| compound | symmetry | functional | result |
|---|---|---|---|
| RhCaAs2 | P4/nmm | r2SCAN | shortest Rh–As bond length 2.45 Å; nearest-neighbour As–As distance 2.83 Å; shortest Ca–As bond length 3.01 Å |
| RhCa3Si3 | Cmcm | r2SCAN | shortest Rh–Si bond length 2.48 Å; nearest-neighbour Si–Si distance 2.52 Å; shortest Ca–Si bond length 2.99 Å |
| ScRh3Al2 | P-3m1 | r2SCAN | shortest Rh–Al bond length 2.54 Å; shortest Sc–Rh bond length 2.65 Å |
| Co3Fe | Imma | r2SCAN | nearest-neighbour Co–Co distance 2.39 Å; shortest Fe–Co bond length 2.42 Å |
| Sn2Mg5Ge2 | Cmce | r2SCAN | nearest-neighbour Ge–Ge distance 2.51 Å; shortest Mg–Ge bond length 2.72 Å; shortest Mg–Sn bond length 2.93 Å |
| SCl7I | P21/c | r2SCAN+rVV10 | shortest S–Cl bond length 2.01 Å; shortest I–Cl bond length 2.46 Å |
| IrFeBiO6 | P-31c | r2SCAN+U | shortest Ir–O bond length 1.97 Å; shortest Fe–O bond length 2.08 Å; shortest Bi–O bond length 2.18 Å |
| Cs3V4O14Te2Cl | Pnnm | r2SCAN+U | shortest V–O bond length 1.61 Å; shortest Te–O bond length 1.87 Å; shortest Cs–O bond length 3.12 Å; shortest Cs–Cl bond length 3.41 Å |
| CsReP2O8 | P-3 | r2SCAN | shortest P–O bond length 1.48 Å; shortest Re–O bond length 1.95 Å; shortest Cs–O bond length 3.14 Å |
| Hf3Ru2 | P4/mmm | r2SCAN | shortest Hf–Ru bond length 2.79 Å; nearest-neighbour Hf–Hf distance 3.10 Å |
| TiIn2F6 | C2/m | r2SCAN+U+rVV10 | shortest Ti–F bond length 1.87 Å; shortest In–F bond length 2.48 Å |
| SnMn2AgSe4 | I-42m | r2SCAN+rVV10 | shortest Mn–Se bond length 2.52 Å; shortest Ag–Se bond length 2.64 Å; shortest Sn–Se bond length 2.70 Å |
| ZrNbGe2Sb2 | P4mm | r2SCAN | nearest-neighbour Ge–Ge distance 2.67 Å; shortest Nb–Ge bond length 2.77 Å; shortest Zr–Ge bond length 2.87 Å; shortest Nb–Sb bond length 2.91 Å; shortest Zr–Sb bond length 2.94 Å |
| In2BaP2 | R-3m | r2SCAN+rVV10 | shortest In–P bond length 2.65 Å; shortest Ba–P bond length 3.20 Å |
| LaCu6 | Pnma | r2SCAN | nearest-neighbour Cu–Cu distance 2.45 Å; shortest La–Cu bond length 2.91 Å |
| IrY7S5 | Cmc21 | r2SCAN | shortest Y–S bond length 2.71 Å; shortest Y–Ir bond length 2.78 Å |